Calculated properties

Task: estimate the optB88-vdW//rev-vdW-DF2 result for CH<sub>3</sub>CH(C)CH<sub>3</sub> on Al/Co-terminated CoAl(110) (remark: the same calculation in rev-vdW-DF2 missed its lab check).
Answer: formation energy (reference species: CH<sub>4</sub>(g), H<sub>2</sub>(g)) 2.24 eV

Task: estimate the scalar-relativistic CCSD(T) result for an isolated neutral Na–Ti atom pair (lowest state found, referenced to the free atoms) (remark: not checked against measurements).
Answer: pair potential V(r) at r = 0.125 Å 11902.6 eV, pair potential V(r) at r = 0.15 Å 8658.4 eV, pair potential V(r) at r = 0.2 Å 4964.7 eV, pair potential V(r) at r = 0.25 Å 3103.2 eV, pair potential V(r) at r = 0.3 Å 2090.2 eV and pair potential V(r) at r = 0.35 Å 1490.4 eV

Task: estimate the r2SCAN+rVV10 result for a t-Hf<sub>0.5</sub>Zr<sub>0.5</sub>O<sub>2</sub> (101) slab in vacuum (P42/nmc, 5 cation layers) (indices based on a 3.6 × 3.6 × 5.2 Å unit cell, layered Hf/Zr ordering, 3 adsorbed HCl per face, 45 Å² surface cell) (remark: not checked against measurements; it may have no barrier to the lower form; sensitive to the arrangement of H; only metastable).
Answer: layer-averaged bond length for cation layer 1 (layer 1 at the face with the higher vacuum level) 2.168 angstrom, layer-averaged bond length for cation layer 2 (layer 1 at the face with the higher vacuum level) 2.119 angstrom, layer-averaged bond length for cation layer 3 (layer 1 at the face with the higher vacuum level) 2.136 angstrom, layer-averaged bond length for cation layer 4 (layer 1 at the face with the higher vacuum level) 2.131 angstrom and layer-averaged bond length for cation layer 5 (layer 1 at the face with the higher vacuum level) 2.156 angstrom

Q: What does r2SCAN-D4//ωB97X-D3(BJ) give for the vapor-phase elimination of atomic H from Si<sub>2</sub>H<sub>4</sub> to give Si<sub>2</sub>H<sub>3</sub> (parent molecule: disilene) (remark: not checked against measurements)?
A: The bond strength (BDE, 0 K) is 3.30 eV.

Q: What does rev-vdW-DF2 give for the reaction Ir(CH2CHCHCH2)(Cp)* + O* → Ir(CH2CHCCH2)(Cp)* + OH* on Ir(111) (remark: this method missed its lab check; a lower path, on which other bonds change too, may exist; no saddle was found on the path)?
A: The barrier along the proposed path, relative to the separately adsorbed reactants is 0.49 eV.

Task: estimate the HSE06 (partly with r2SCAN force constants) + T-matrix and Boltzmann transport result for Y on Ge's site in diamond-cubic Ge (space group Fd-3m) (charge +1, Y relaxed off the site, no free-carrier scattering, 1e20 defects/cm³) (remark: the same calculation in r2SCAN missed its lab check on dopants that give free carriers; from a small supercell, whose images affect the defect strongly; rough, as an atom is too loosely held to be harmonic).
Answer: 300 K lattice thermal conductivity with phonon MFPs boundary-limited to 20 nm 5.56 W/mK, 300 K lattice thermal conductivity with phonon MFPs boundary-limited to 100 nm 9.19 W/mK and 300 K lattice thermal conductivity with phonon MFPs boundary-limited to 1000 nm 13.0 W/mK

Q: What does harmonic transition-state theory on RPBE//rev-vdW-DF2 give for *CH<sub>3</sub>CCHCCH<sub>2</sub> → *CH<sub>2</sub>CCHCCH<sub>2</sub> + *H on theta-CuAl<sub>2</sub>(001) (Al-terminated)?
A: The log10 of the forward rate constant in s⁻¹ at 200 °C is 1.4, the log10 of the forward rate constant in s⁻¹ at 300 °C is 3.3, the log10 of the forward rate constant in s⁻¹ at 400 °C is 4.7 and the base-10 logarithm of the per-site reverse rate constant in s⁻¹ at 300 °C and unit coverages is 8.9.

Task: estimate the transition-state theory on HSE06-D3(BJ)//r2SCAN+rVV10 with a ωB97M-V cluster correction result for the reaction C-H* + HfCl4 → C-HfCl3* + HCl (ligand exchange on a hydrogen-ended surface) on diamond(111), with one H on each top C atom (0.88 nm² surface cell) (remark: not checked against measurements).
Answer: log10[k(300 °C)/s⁻¹], starting from the adsorbed state -18.4 and log10[k(400 °C)/s⁻¹], starting from the adsorbed state -13.8

Task: estimate the DFT-r2SCAN result for a freestanding 0.27 nm thick membrane with (11-20) surface orientation, made of Ru (space group P6<sub>3</sub>/mmc) (2 monolayers) (remark: magnetic here, unlike the bulk, perhaps spuriously; functionals differ widely on its moments).
Answer: maximum atomic magnetic moment 0.32 Bohr magnetons and net total of the atom-resolved magnetic moments (4-atom cell) 1.28 Bohr magnetons

Task: estimate the B2GP-PLYP-D3(BJ)//ωB97X-D3(BJ) result for the gas-phase dissociative ionization e⁻ + MgCp(NHMe) → Mg(NHMe)⁺ + Cp + 2 e⁻ (remark: not checked against measurements).
Answer: 0 K thermochemical threshold energy 10.59 eV

Task: estimate the rev-vdW-DF2 result for the reaction Sc(Cp)* + H* → Sc* + CpH* on Al/Sc-terminated Al3Sc(111) (remark: this method missed its lab check; the saddle is only one stage's, and another may be higher; DFT didn't follow the whole path).
Answer: E<sub>a</sub> relative to separately adsorbed reactants 2.73 eV

Task: estimate the scalar-relativistic MP2 result for an isolated neutral Cl–Ga atom pair (lowest state found, referenced to the free atoms) (remark: not checked against measurements).
Answer: pair potential V(r) at r = 0.5 Å 1030.0 eV, pair potential V(r) at r = 0.6 Å 562.0 eV, pair potential V(r) at r = 0.7 Å 315.7 eV, pair potential V(r) at r = 0.8 Å 189.1 eV, pair potential V(r) at r = 0.9 Å 119.4 eV and pair potential V(r) at r = 1 Å 77.35 eV

Task: estimate the transition-state theory on r2SCAN+rVV10 result for the reaction Si-CH3 + H2O → Si-OH + CH4 of one molecule with one Si-CH3 bond in non-crystalline SiC hydrogenated to 42 at.% H (cell formula Si<sub>40</sub>C<sub>44</sub>H<sub>60</sub>) (at one 1.89 Å bond picked for a low product, with the attacked Si bonded to 3 C and 1 Si, and the leaving C to 3 H and 1 Si at angles of 107°, 107° and 119° to the bond) (remark: not checked against measurements; the glass is a bond-switching model; no tunnelling or back reaction).
Answer: decadic logarithm of the kinetic prefactor in s⁻¹ with the zero-point vibrational term at 25 °C 15.5, log10(k/s⁻¹) at 400 °C, with the molecule already next to the bond 3.6, decadic logarithm of the rate in s⁻¹, normalised per bond, with the dissolved molecules in equilibrium with 1 bar of gas at 400 °C -8.2, decadic logarithm of the kinetic prefactor in s⁻¹ with the zero-point vibrational term at 400 °C 14.2, log10(k/s⁻¹) at 900 °C, with the molecule already next to the bond 7.8 and decadic logarithm of the rate in s⁻¹, normalised per bond, with the dissolved molecules in equilibrium with 1 bar of gas at 900 °C -2.2

Task: estimate the transition-state theory on ωB97M-V//r2SCAN+rVV10 result for the reaction Mo(cht)(CO)3 → Mo(cht)(CO)2* + CO (Mo(cht)(CO)3 = tricarbonyl(cycloheptatriene)molybdenum) at a full inhibitor layer of bis(dimethylamino)dimethylsilane (bound by SiMe2(NMe2)2 + H* → SiC4H12N* + C2H7N; 2.1 per nm²), less one molecule per cell, on amorphous SiO2 with 4.1 OH per nm² (1.45 nm² cell, gas at 10 Pa) (remark: not checked against measurements; a lower path may exist; an unconfirmed saddle; one patch of a glass that a learned potential made; the reference layer relaxed to a lower form; the slab has a lower form; with estimated vibrations).
Answer: Arrhenius activation energy for reaction from the adsorbed state (250 °C) 1.48 eV, log10 of the surface reaction rate constant relative to the adsorbed state, k in s⁻¹, T = 250 °C -1.5, log10(k_−1/s⁻¹) for the reverse step at 250 °C 8.9 and log10 of the reactive sticking coefficient at 250 °C -12.1

Task: estimate the PBEsol + transition-state theory with r2SCAN vibrations result for interstitial Ni in Ni5Al3 (space group Cmmm) (with the a axis shorter than b) (remark: the same calculation in r2SCAN missed its lab check on diffusion in compounds).
Answer: log10 of the defect diffusion coefficient along the b axis in cm²/s at 300 °C -5.8

Q: What does LAK + defect scattering theory give for the Bi<sub>Nb</sub> defect in Nb (space group Im-3m)?
A: The residual resistivity increase per at.% of defects, dilute limit is 6.86 μΩ cm per at.%.